Calculated properties

| crystal | space group | system | theory | remark | result |
|---|---|---|---|---|---|
| PbBe2Ge2 | P4/nmm | +1.5% uniaxial strain along [100] | PW91 | doubtful: the k-mesh, or the interpolation on it, may be too coarse | electronic density of states near the Fermi level (within about 0.2 eV) 0.191 states/eV per atom |
| Nb1 Si2 Ti1 | Pmmm | +3% [010] uniaxial strain | DFT (PBE) | - | electronic density of states near the Fermi level (within about 0.2 eV) 0.602 states/eV per atom; average Fermi velocity 4.455 10⁵ m/s; ΔE vs. the undeformed cell 5.893 meV per atom; applied uniaxial stress (σ > 0 for tension) 3.783 GPa |
| Ni4 Pd1 Zr1 | F-43m | - | AM05 | - | electronic density of states near the Fermi level (within about 0.2 eV) 1.050 states/eV per atom |
| Cu1 Mn1 N2 Rb1 | P-4m2 | under 6 GPa pressure | r²SCAN+rVV10 | - | electronic density of states near the Fermi level (within about 0.2 eV) 0.322 states/eV per atom; degree of spin polarisation around E_F 100 %; largest single-site spin moment (m_max) 3.259 μB |
| Nb2Ru4CuAl3 | Amm2 | -1.6% biaxial strain in the (010) plane | DFT (PBEsol) | - | electronic density of states near the Fermi level (within about 0.2 eV) 0.554 states/eV per atom; ΔE vs. the undeformed cell 8.475 meV per atom; mean in-plane stress σ_∥ (positive = tensile) -6.011 GPa |
| Co1 Ge2 Re1 | P2_1 | - | TPSS | doubtful | electronic density of states near the Fermi level (within about 0.2 eV) 0.413 states/eV per atom |
| Er1 Zn1 | Pm-3m | using the LaZn cell parameters | revPBE | - | electronic density of states near the Fermi level (within about 0.2 eV) 8.388 states/eV per atom; average Fermi velocity 0.487 10⁵ m/s; degree of spin polarisation around E_F -91.87 %; largest single-site spin moment (m_max) 2.363 μB |
| Pb1 S2 Se2 Ti1 | P3m1 | - | r²SCAN+rVV10 | - | electronic density of states near the Fermi level (within about 0.2 eV) 0.205 states/eV per atom |
| Sr2Hg4TlIn | R-3m | -1.2% uniaxial strain along [0001] | DFT (PBEsol) | - | electronic density of states near the Fermi level (within about 0.2 eV) 0.474 states/eV per atom; ΔE vs. the undeformed cell 0.469 meV per atom; applied uniaxial stress (σ > 0 for tension) -0.469 GPa |
| rock-salt niobium(IV) carbide | - | under biaxial strain of +2.4% in the (001) plane, other dimensions fixed | optB88-vdW | - | electronic density of states near the Fermi level (within about 0.2 eV) 0.407 states/eV per atom; average Fermi velocity 7.470 10⁵ m/s; ΔE vs. the undeformed cell 28.79 meV per atom; mean in-plane stress σ_∥ (positive = tensile) 15.79 GPa |
| Al2 Cu4 Ni1 | R3m | ε_biax = +1.5% in the (0001) plane | DFT (PBEsol) | - | electronic density of states near the Fermi level (within about 0.2 eV) 0.392 states/eV per atom |
| Pd1 Zn3 | P-6m2 | using the PdAg3 cell parameters | WC | doubtful | electronic density of states near the Fermi level (within about 0.2 eV) 0.410 states/eV per atom; average Fermi velocity 6.745 10⁵ m/s |